{"compound": "C in bcc Mo at the Σ = 3 symmetric tilt boundary, GB plane (112), rotation axis [1-10]", "system": "one solute atom per 0.73 nm²", "method": "r2SCAN", "remark": "only its sign was checked against measurements", "change in ideal work of separation per segregant atom, Rice-Wang thermodynamic model, segregant at its most favourable site on either fracture surface (negative if embrittling) [eV]": -0.26, "ΔW_sep per unit area with the solute on its preferred fracture surface, at the most stable site [J/m^2]": -0.06}
{"compound": "P substituting for Si at the coincidence interface of tetragonal MoSi2(110) with Si-terminated 3C-SiC(111)", "system": "one solute atom per 0.71 nm², matched at 4:9 surface cells, rotated by 0.1°, SiC strained by -2% and -2.3%", "method": "PBEsol", "remark": "the same calculation in r2SCAN missed its lab check; an idealized interface, with no sites tried inside the SiC", "change in Griffith work of interfacial separation per solute atom (Rice-Wang, negative if embrittling), solute on the MoSi2 fracture surface [eV]": 0.19}
{"compound": "S at the Cu/TaN coincidence phase boundary, (111) plane of Cu against the Ta-terminated (0001) plane of WC-type TaN", "system": "one solute atom per 0.66 nm², matched at 4:3 surface cells, rotated by 30°, TaN strained by -0.6% and -0.6%", "method": "PBEsol", "remark": "the same calculation in r2SCAN missed its lab check; an idealized interface, with no sites tried inside the TaN; the conductor would break within itself first", "solute-induced change in the work of separation per solute atom in the Rice-Wang model, solute on the Cu side after fracture (negative = embrittling) [eV]": -1.07}
{"compound": "Ni-segregated Mo(001)/TiN(001) coincidence interface", "system": "one solute atom per 0.79 nm², matched at 8:9 surface cells, rotated by 45°, TiN strained by -0.7% and -0.7%", "method": "RPBE", "remark": "the same calculation in r2SCAN missed its lab check; an idealized interface, with no sites tried inside the TiN", "solute-induced change in the work of separation per solute atom in the Rice-Wang model, solute on the Mo side after fracture (negative = embrittling) [eV]": 1.02}
{"compound": "Ru at the coincidence interface of Cu(111) with bcc Ta(110)", "system": "one solute atom per 0.78 nm², matched at 14:10 surface cells, rotated by 10.2°, Ta strained by 3.1% and -2.7%", "method": "PBEsol", "remark": "the same calculation in r2SCAN missed its lab check; an idealized interface, with no sites tried inside the Ta; the conductor would break within itself first", "solute-induced change in the work of separation per solute atom in the Rice-Wang model, solute on the Cu side after fracture (negative = embrittling) [eV]": 1.31}
{"compound": "interstitial B at the coincidence interface of NiAl(110) with Si-terminated 3C-SiC(111)", "system": "one solute atom per 1.16 nm², matched at 10:14 surface cells, rotated by 10.9°, SiC strained by 1.4% and -0.6%", "method": "r2SCAN", "remark": "this method missed its lab check; an idealized interface, with no sites tried inside the SiC; a lower, rearranged form isn't counted; includes a transfer of charge that parted faces wouldn't have", "change in Griffith work of interfacial separation per solute atom (Rice-Wang, negative if embrittling), solute on the SiC fracture surface [eV]": -0.66, "segregation-induced change in W_sep per unit area (solute staying on the SiC fracture surface) [J/m^2]": -0.09}
{"compound": "boron at the coincidence-lattice interface of rhodium (111) with the nitrogen-terminated (111) face of TiN", "system": "one solute atom per 1.00 nm², matched at 16:13 surface cells, rotated by 13.9°, TiN strained by -0.4% and -0.4%", "method": "r2SCAN", "remark": "this method missed its lab check; an idealized interface, with no sites tried inside the TiN; the host has moments that may be an artifact", "solute-induced change in the work of separation per solute atom in the Rice-Wang model, solute on the Rh side after fracture (negative = embrittling) [eV]": -0.18, "ΔW_sep (solute on the Rh fracture surface) [J/m^2]": -0.03}
{"compound": "B_Si substitutional defect at the Σ5 (210)[001] symmetric tilt GB in NiSi2 (fluorite)", "system": "one solute atom per 1.30 nm²", "method": "RPBE", "remark": "not checked against measurements; the fracture surfaces are metastable; the cut leaves faces that lie above the crystal's plain ones", "change in ideal work of separation per segregant atom, Rice-Wang thermodynamic model, segregant at its most favourable site on either fracture surface (negative if embrittling) [eV]": 0.26}
{"compound": "Mn solute at the fcc Ir Σ5 (001) twist grain boundary", "system": "one solute atom per 0.74 nm²", "method": "r2SCAN", "remark": "only its sign was checked against measurements", "change in ideal work of separation per segregant atom, Rice-Wang thermodynamic model, segregant at its most favourable site on either fracture surface (negative if embrittling) [eV]": -0.17, "ΔW_sep per unit area with the solute on its preferred fracture surface, at the most stable site [J/m^2]": -0.04}
{"compound": "TiSi2 (Strukturbericht C54), (011) twin boundary, W on Ti site", "system": "one solute atom per 1.13 nm², with a the shortest axis and c the longest", "method": "RPBE", "remark": "not checked against measurements", "change in ideal work of separation per segregant atom, Rice-Wang thermodynamic model, segregant at its most favourable site on either fracture surface (negative if embrittling) [eV]": -0.11}
{"compound": "N segregated at the Σ9 (221)[1-10] symmetric tilt grain boundary in fcc Rh", "system": "one solute atom per 0.87 nm²", "method": "r2SCAN", "remark": "only its sign was checked against measurements; the host has moments that may be an artifact", "change in ideal work of separation per segregant atom, Rice-Wang thermodynamic model, segregant at its most favourable site on either fracture surface (negative if embrittling) [eV]": -1.04, "ΔW_sep per unit area with the solute on its preferred fracture surface, at the most stable site [J/m^2]": -0.19}
{"compound": "Ni substituting for Al at the Σ5 (210)[001] symmetric tilt grain boundary in L12 Al3Sc", "system": "one solute atom per 1.12 nm²", "method": "r2SCAN", "remark": "not checked against measurements", "change in ideal work of separation per segregant atom, Rice-Wang thermodynamic model, segregant at its most favourable site on either fracture surface (negative if embrittling) [eV]": 1.09, "ΔW_sep per unit area with the solute on its preferred fracture surface, at the most stable site [J/m^2]": 0.16, "surface segregation energy from a substitutional site in bulk Al3Sc, solute at its most stable site on either fracture surface (negative if bound) [eV]": 0.13}